{"compound": "molybdenite (MoS2)", "space_group": "P63/mmc", "system": "complex of a carbon substitutional on sulfur and interstitial hydrogen", "method": "HSE06 hybrid DFT", "binding energy of the complex (C_S[1-] + H_i[0] ⇌ (C_S-H_i)[1-], positive = bound) [eV]": 3.61}
{"compound": "beta-Ga2O3", "system": "complex of a carbon substitutional on oxygen and a chlorine substitutional on oxygen", "method": "r2SCAN meta-GGA", "remark": "C_O–Cl_O(+5) may not be converged; the host may rearrange around C_O–Cl_O(+5)", "binding energy of the complex (C_O[4+] + Cl_O[1+] ⇌ (C_O-Cl_O)[5+], positive = bound) [eV]": -0.98}
{"compound": "α-quartz SiO2", "space_group": "P3221", "system": "C on Si's site next to P on Si's site", "method": "PBE0", "binding energy of the complex (C_Si[0] + P_Si[1+] ⇌ (C_Si-P_Si)[1+], positive = bound) [eV]": 0.40}
{"compound": "rutile GeO2", "space_group": "P42/mnm", "system": "complex of a gallium substitutional on germanium and a nitrogen substitutional on oxygen", "method": "r2SCAN meta-GGA", "remark": "Ga_Ge–N_O(+3) has rearranged away from the named sites; the host may rearrange around N_O(+4)", "binding energy of the complex (Ga_Ge[1-] + N_O[4+] ⇌ (Ga_Ge-N_O)[3+], positive = bound) [eV]": 2.82}